Computed values

According to r2SCAN+rVV10, Cs3Pb2I2Br5 in I4/mmm has a formation energy of -1.5 eV per atom.
According to PBE0, KTaSiO5 in Cm has a formation energy of -2.8 eV per atom.